Simulation summary

ωB97X-D3(BJ) run on gaseous VH3⁻, quartet, anion of: vanadium trihydride finished: Hirshfeld charge on the V atom = -0.16 e, Hirshfeld charge on each H atom = -0.28 e, Hirshfeld spin population on the V atom = 2.97, Hirshfeld spin population on each H atom = 0.01
r2SCAN on r2SCAN+rVV10 geometries run on 0.5 ML O(3-fold hollow)/Mo(110)-(2×1), C atom (in CH3; bonded to 3 H, and to 3 Mo of the surface) of reacted AlMe3 (split into C2H6Al (on O) and CH3 (on Mo)), coverage 0.89 per nm² (remark: other products may be lower) finished: Bader charge of C (ground state) = -0.55 e, Bader charge of C (with the core hole, counting its charge) = -1.25 e, adsorbate's gain of Bader electrons with the core hole (which overstates the charge transfer) = 0.56
HSE06 run on vacant O site near the interface of orthorhombic-phase Hf0.5Zr0.5O2(100) on amorphous SiO2, 5.7 Å into the orthorhombic Hf0.5Zr0.5O2 from interface 2, at a site bonded to 2 Hf + 1 Zr (remark: one site in one model; a metastable level; a nearby site is lower; a lower state of another sort isn't counted; this method missed its lab check; includes rebonding) finished: vertical level above valence band of orthorhombic Hf0.5Zr0.5O2 (charge +1 to 0) = 4.94 eV, relaxation energy after the vertical transition (charge +1 to 0) = 0.95 eV, vertical level above valence band of orthorhombic Hf0.5Zr0.5O2 (charge 0 to +1) = 2.94 eV, relaxation energy after the vertical transition (charge 0 to +1) = 1.05 eV, mass-weighted displacement ΔQ between the charge states (+1/0) = 4.0 amu^½ Å
rev-vdW-DF2 run on one W atom on free-standing pristine monolayer 1H-TaS2 (remark: not checked against measurements) finished: barrier to pass through the sheet from where it lands = 1.96 eV, barrier to pass through the sheet from its deepest site = 2.55 eV
r2SCAN on r2SCAN+rVV10 geometries run on Ru(0001) (clean surface), Mo atom (in ClMoO2; bonded to 2 O and Cl, and to Ru of the surface) of the adsorbed product of the step MoO2Cl2 → MoO2Cl* + Cl*, coverage 0.99 per nm² (remark: the product may have lower forms) finished: Bader charge of Mo (ground state) = 1.84 e, Bader charge of Mo (with the core hole, counting its charge) = 1.40 e, adsorbate's gain of Bader electrons with the core hole (which overstates the charge transfer) = 1.17
HSE06 on r2SCAN geometries run on amorphous indium gallium zinc oxide with an atomic ratio of In:Ga:Zn = 1:3:2, O atom (bonded to 1 In, 1 Ga and 1 Zn; 2.84 Å from the defect) at interstitial H (charge +1; as a hydroxyl; nearest metals Zn at 2.4 Å, Zn at 2.5 Å, In at 2.6 Å, Zn at 2.7 Å and Zn at 3.0 Å) (remark: such values missed their lab check; a learned potential made the glass; the sign means little, as η is near 1) finished: quadrupole coupling C_Q of ¹⁷O = 4.90 MHz
rev-vdW-DF2 with HSE06 band edges run on diamond cubic Si (Fd-3m), Er on Si's site, with the pure elements as reservoirs (remark: not converged with the cell's size; the guest's 4f shell is frozen; not checked against measurements) finished: formation energy with Fermi level in mid gap = 2.33 eV, most stable charge with Fermi level in mid gap = -1 e
r2SCAN+rVV10 run on Mo(NMe2)4 adsorbed on hydroxylated monoclinic HfO2(-111), with 2.3 terminal OH and 2.3 bridging OH per nm², coverage 0.76 per nm², intact (remark: not checked against measurements; not fully relaxed) finished: adsorption energy (negative if bound) = -1.91 eV
r2SCAN with spin–orbit coupling + Boltzmann transport with a constant mean free path run on orthorhombic WP2, r2SCAN structure, axes a < c < b (remark: the same calculation in r2SCAN missed its lab check; a component's sign depends on the scattering that is assumed; so anisotropic that a polycrystal's value can lie far from the mean) finished: ordinary weak-field Hall coefficient at 295 K (negative if electron-like) (field along a) = -5.53 ×10⁻¹⁰ m³/C, ordinary weak-field Hall coefficient at 295 K (negative if electron-like) (field along b) = 4.26 ×10⁻¹⁰ m³/C, ordinary weak-field Hall coefficient at 295 K (negative if electron-like) (field along c) = -18.0 ×10⁻¹⁰ m³/C, ordinary weak-field Hall coefficient at 295 K (negative if electron-like) (averaged over directions) = -6.43 ×10⁻¹⁰ m³/C
HSE06//r2SCAN+rVV10 run on initially bare C-type (bixbyite) In2O3(111) after HF adsorption to a surface coverage of 6.8 per square nanometer, 1.78 nm² cell (remark: a rebuilt layer, which a real surface needn't reach) finished: shift of the vacuum level from the unmodified surface (against the potential deep in the slab) = 0.12 eV
r2SCAN+rVV10 run on metal–ferroelectric–metal stack (P4mm KNbO3 (001) film, IrAl (001) electrodes with Ir termination, short-circuited), 17 cation planes thick, ending in NbO2, CsCl-type IrAl strained to fit the film, abrupt single-domain model, at the interface that the polarization points toward (remark: not checked against measurements; the electrode is strained by up to 6.1%) finished: distance from the film's outermost cations to the electrode's first plane = 1.99 Å, buckling of the electrode's first plane = 0.00 Å, Bader charge of the nearer half of the electrode = -0.22 e/nm², mean Bader charge of the film's outermost O = -1.15 e, greatest height of the film's O beyond its outermost cations = -0.11 Å
r2SCAN+rVV10 run on hydroxylated α-Al2O3(0001), with 15.3 bridging OH per nm², reaction O-SiMe3* + ZnEt2 → O-ZnEt* + SiMe3Et (inhibitor's displacement; following O-H* + SiMe3(NMe2) → O-SiMe3* + HNMe2; the grafted Si is bonded to one O of the surface), 1.37 nm² cell finished: length of the new Zn-O bond in the product = 1.86 Å
r2SCAN run on am-InGaZnO4, Ga atom (bonded to 4 O; 2.48 Å from the defect) at interstitial H (charge -1; as H on metal; nearest metals Zn at 1.6 Å, Zn at 1.7 Å, Ga at 2.5 Å, Ga at 2.8 Å and In at 3.5 Å) (remark: such values missed their lab check; a learned potential made the glass; usually not the lowest form at this charge; includes a lasting rearrangement of the glass) finished: quadrupole coupling C_Q of ⁷¹Ga = 16.4 MHz, field-gradient asymmetry η = 0.78
PBEsol run on perovskite SrTiO3:Ca (4 Ca_Sr per 8 f.u.), one quasi-random cell, (001) film clamped to the lattice of SrRuO3, space group Pm (remark: not checked against measurements; for one orientation of the dopants) finished: mean in-plane stress (positive if tensile) = 1.4 GPa, imposed biaxial strain (positive if tensile) = 0.96 %
ωB97M-V//PBE0-D3(BJ) run on gas-phase reaction Se(NHMe)2 → Se(NHMe) + NHMe (remark: not checked against measurements) finished: bond dissociation enthalpy at 298 K = 207.0 kJ/mol, Gibbs energy of reaction at 298 K and 1 bar = 151 kJ/mol, Gibbs energy of reaction at 500 K and 1 bar = 113 kJ/mol, Gibbs energy of reaction at 700 K and 1 bar = 75 kJ/mol
optB88-vdW//rev-vdW-DF2 run on AlCpCl2 adsorbed on Al/Ni-terminated NiAl(110) (remark: the same calculation in rev-vdW-DF2 missed its lab check on binding energies) finished: harmonic free energy of adsorption at 10 Pa (200 °C) = -0.47 eV, harmonic free energy of adsorption at 10 Pa (300 °C) = -0.20 eV, harmonic free energy of adsorption at 10 Pa (400 °C) = 0.06 eV
r2SCAN+rVV10 run on W(110) bearing 3.5 terrace F per nm², etch step *WOF2 + *F → WOF3(g) (the W is an adatom, and takes F from the terrace), 1.13 nm² cell finished: zero-point correction to the activation barrier = -0.01 eV
HSE06 at r2SCAN's lattice run on HfZrO4 (Pc), Sr on Hf's site next to interstitial H, polar orthorhombic phase, Hf and Zr in alternate (001) planes, charge -3, C1 symmetry finished: bond length H-Zr (at the defect) = 2.015 Å
r2SCAN+rVV10 run on otherwise H-covered 4H-SiC(000-1), reaction SiH3* → SiH2* + H* (decomposition of an adsorbed fragment; the group's H moves to a surface C atom that is two bonds from its site) at two neighbouring top atoms (C-SiH3 and bare C), 0.98 nm² cell (remark: not checked against measurements) finished: reaction energy = -0.47 eV
rev-vdW-DF2 + harmonic transition-state theory run on C diffusion away from the bulk at the Si-terminated IrSi(011) surface, axes b < a < c, 1.3 C atoms/nm², from its most stable site 2.15 to 4.3 Å deep to that up to 2.15 Å deep (remark: not checked against measurements; a whole plane shifted sideways, so it may depend on the slab's size) finished: log10 of the rate constant in s⁻¹ (200 °C) = -3.2, log10 of the rate constant in s⁻¹ (300 °C) = -0.4, log10 of the rate constant in s⁻¹ (400 °C) = 1.6
transition-state theory with Eckart tunneling on ωB97M-V//ωB97X-D3(BJ) run on gas-phase proton-transfer reaction Zn(CH3)2 + HCOOH → Zn(HCOO)(CH3) + CH4 (remark: this method missed its lab check on rates) finished: log10 of the reaction probability per collision (100 °C, high-pressure limit) = -5.6, log10 of the reaction probability per collision (200 °C, high-pressure limit) = -5.4, log10 of the reaction probability per collision (300 °C, high-pressure limit) = -5.3, log10 of the reaction probability per collision (400 °C, high-pressure limit) = -5.2
r2SCAN run on Co at the Σ7 (111) twist grain boundary in fcc Cu, substituting for Cu, 0.86 solute atoms per nm² (remark: the solute's site lies off the boundary plane; the solute changed the boundary's structure) finished: shortest Co-Cu distance = 2.52 Å, expansion normal to the boundary, relative to the clean one = 0.00 Å
r2SCAN + defect scattering theory run on CoSi2 (Fm-3m), chromium at an interstitial site (remark: not checked against measurements; the functionals differ widely) finished: residual resistivity in the dilute limit = 6.14 μΩ cm per at.%
ωB97M-V/C-PCM//B3LYP-D4 run on aqueous cleavage of the Ge-Si bond of Ge(OSiH3)3-SiH3 (a cluster model of SiGe under its native oxide) by F⁻, 3 further explicit waters, etchant at 1 mol/L, associative path (remark: this method missed its lab check) finished: Gibbs energy of the reactant complex relative to the separated reactants (25 °C) = 33.4 kJ/mol, Gibbs energy of the intermediate relative to the separated reactants (adduct, 25 °C) = 9.6 kJ/mol, Gibbs energy of the second transition state relative to the separated reactants (Ge-O forms, Ge-Si breaks and H transfer, 25 °C) = 150.0 kJ/mol, Gibbs energy of the product complex relative to the separated reactants (25 °C) = -19.8 kJ/mol
PBEsol on HSE06 geometries run on alpha-quartz SiO2 (P3221), C on Si's site next to Sn on Si's site, charge +1, spin 1/2, about C1 symmetry, nucleus: Si with 4 O at 1.61 to 1.62 Å, 4.22 Å from the atom with the most spin (remark: the isotropic part lacks core polarization) finished: isotropic ²⁹Si hyperfine coupling a = 1.71 MHz, axial ²⁹Si hyperfine coupling b (A∥ = a + 2b) = -0.16 MHz
ωB97M-V//ωB97X-D3(BJ) run on gaseous SiCl3(NEtMe), name: trichloro(ethylmethylamino)silane finished: change in the cation's energy on relaxing from the neutral's geometry = -0.56 eV
ωB97M-V//ωB97X-D3(BJ) run on the gas-phase dissociative electron attachment e⁻ + Ta(NEt)F3 → TaF3 + NEt⁻ (remark: not checked against measurements) finished: thermochemical threshold energy at 0 K = 5.41 eV
B2GP-PLYP-D3(BJ)//ωB97X-D3(BJ) run on the gas-phase dissociation GeHMeCl → GeHCl + CH3 (remark: not checked against measurements) finished: bond dissociation energy at 0 K = 1.76 eV
rev-vdW-DF2//r2SCAN+rVV10 run on TiBr4 adsorbed on hydroxylated monoclinic ZrO2(-111), with 4.5 bridging OH per nm², coverage 0.75 per nm², intact (remark: not checked against measurements; a bond of the surface opens) finished: adsorption energy (negative if bound) = -2.26 eV
r2SCAN+rVV10 run on organosilica glass (SiCOH) with Si:CH3 = 3:1 (model composition Si30C10O55H30), reaction Si-O + HF → Si-F + H-O of one molecule with one Si-O bond, at one 1.63 Å bond picked for a low transition state, with the attacked Si bonded to 4 O, and the leaving O to 2 Si at an angle of 127° to the bond, in the product (remark: the glass is a bond-switching model) finished: Bader charge of the attacked Si = 3.28 e, Bader charge of the leaving O = -1.49 e, Bader charge of the molecule's F = -0.85 e, Bader charge of the transferred H = 0.68 e
r2SCAN run on amorphous In-Ga-Zn oxide (In:Ga:Zn = 2:1:1), In atom (bonded to 5 O; to 6 O without the defect; 3.98 Å from the defect) at an O vacancy holding two H (charge 0; as two H on metals; the missing O was bonded to 3 In and 1 Zn; nearest metals In at 2.0 Å, In at 2.2 Å, In at 2.3 Å, Zn at 3.1 Å and Ga at 3.6 Å) (remark: not checked against measurements; a learned potential made the glass; with the core hole its sign may differ) finished: initial-state In 1s binding-energy shift (relative to its element's mean in the defect-free film) = -0.30 eV, initial-state In 1s binding-energy shift (relative to the same atom without the defect) = 0.21 eV
LAK on r2SCAN geometries run on amorphous indium gallium zinc oxide with an atomic ratio of In:Ga:Zn = 2:2:1, In atom (bonded to 5 O; 3.78 Å from the defect) at interstitial H (charge -1; as a hydroxyl; nearest metals In at 2.6 Å, In at 2.8 Å, In at 2.9 Å, Ga at 3.0 Å and In at 3.1 Å) (remark: such values missed their lab check, which had only other elements; a learned potential made the glass; the structure isn't a minimum in HSE06; metals trap two of the electrons, and in HSE06 such forms are almost never as stable as charge +1; includes a lasting rearrangement of the glass) finished: quadrupole coupling C_Q of ¹¹⁵In = 149 MHz